In2O3 (Ia-3) with Ce on 6.25% of the In sites (1.9×10²¹ cm⁻³), periodic array of neutral dopants, site beside 6 O, at the undoped r2SCAN lattice, site symmetry 2, no spin-orbit coupling; r²SCAN (remark: not checked against measurements; another form is close in energy, and other methods may prefer it; one dopant per cell can't show mixed charge states; dopant states pin the Fermi level, so the carrier count is an estimate); number of free electrons per dopant atom: 0.35
heavily Te-doped GaAlAs$_{2}$ (P-4m2) with 3.12% substitution on the As sublattice (6.8×10²⁰ cm⁻³), ordered alloy, periodic array of neutral dopants, at the undoped r2SCAN lattice, no spin-orbit coupling; LAK on r2SCAN geometries (remark: not checked against measurements); number of free electrons per dopant atom: 1
SnO2 (P42/mnm) with P on 2.08% of the Sn sites (5.7×10²⁰ cm⁻³), periodic array of neutral dopants, at the undoped r2SCAN lattice, no spin-orbit coupling; r²SCAN (remark: not checked against measurements); number of free electrons per dopant atom: 1
wurtzite CdS (P6₃mc) in which 2.78% of the Cd sites hold In, a dopant density of 5.5×10²⁰ cm⁻³, periodic array of neutral dopants, at the undoped r2SCAN+rVV10 lattice, no spin-orbit coupling; r²SCAN (remark: not checked against measurements); number of free electrons per dopant atom: 1